Calculated properties

Al2IrCo2FeTi2 (No. 115) | DFT (r2SCAN) | calculated Eg (with SOC): 0.00 eV
In5Ir2Sc4 (No. 10) | DFT (r2SCAN) | calculated Eg (with SOC): 0.00 eV
Ni2TeO6 (No. 136) | r2SCAN+U | calculated Eg (with SOC): 0.00 eV
Cr4Rh4Pt5 (I4/m) | DFT (r2SCAN) | calculated Eg (with SOC): 0.00 eV
SnTiSe4 (No. 10) | r2SCAN+rVV10 | calculated Eg (with SOC): 0.00 eV
Ir2RuCoO8 (No. 65) | r2SCAN+U | calculated Eg (with SOC): 0.00 eV
SnCuSc (No. 186) | hybrid DFT (HSE06) | calculated Eg (with SOC): 0.00 eV
MnAgCsTe3 (No. 11) | r2SCAN+rVV10 | calculated Eg (with SOC): 0.00 eV
Sc4Sn3 (I-43d) | hybrid DFT (HSE06) | calculated Eg (with SOC): 0.00 eV
CaAgSn2 (Cmcm) | DFT (r2SCAN) | calculated Eg (with SOC): 0.00 eV
Na4BiNp3S8 (R-3m) | DFT (r2SCAN) | calculated Eg (with SOC): 0.34 eV
ZnPt2CaSi2 (No. 164) | DFT (r2SCAN) | calculated Eg (with SOC): 0.00 eV
Sn2La6TeSe3 (No. 12) | r2SCAN+rVV10 | calculated Eg (with SOC): 0.00 eV
Cr2AlTl3Se6 (No. 12) | DFT (r2SCAN) | calculated Eg (with SOC): 0.00 eV
Zn4Au4La3 (No. 71) | DFT (r2SCAN) | calculated Eg (with SOC): 0.00 eV
MnCuTe3 (No. 2) | DFT (r2SCAN) | calculated Eg (with SOC): 0.00 eV
PtSc2Ge2 (No. 12) | DFT (r2SCAN) | calculated Eg (with SOC): 0.00 eV
Ti3WZn2 (P4/mmm) | DFT (r2SCAN) | calculated Eg (with SOC): 0.00 eV
BiAgYb (No. 186) | hybrid DFT (HSE06) | calculated Eg (with SOC): 0.00 eV
Ag2SbTeSe4 (No. 15) | hybrid DFT (HSE06) | calculated Eg (with SOC): 0.00 eV
FeMnI6 (No. 12) | r2SCAN+U+rVV10 | calculated Eg (with SOC): 0.00 eV
Ni5SbAs (No. 123) | DFT (r2SCAN) | calculated Eg (with SOC): 0.00 eV
Hf2RhPt (Pmc21) | DFT (r2SCAN) | calculated Eg (with SOC): 0.00 eV
PdTe5 (No. 10) | hybrid DFT (HSE06) | calculated Eg (with SOC): 0.00 eV
AuNi4La2As3 (No. 115) | DFT (r2SCAN) | calculated Eg (with SOC): 0.00 eV
Au3V (No. 129) | DFT (r2SCAN) | calculated Eg (with SOC): 0.00 eV
Y4GeTeS2 (No. 10) | hybrid DFT (HSE06) | calculated Eg (with SOC): 0.00 eV
PtMoZr4 (No. 216) | DFT (r2SCAN) | calculated Eg (with SOC): 0.00 eV
AlTiHf2 (No. 123) | DFT (r2SCAN) | calculated Eg (with SOC): 0.00 eV
Fe3IrAl4 (Pmmm) | DFT (r2SCAN) | calculated Eg (with SOC): 0.00 eV
AuPtBa2N (No. 123) | hybrid DFT (HSE06) | calculated Eg (with SOC): 0.00 eV
Sn4Pt2Ni3 (No. 156) | DFT (r2SCAN) | calculated Eg (with SOC): 0.00 eV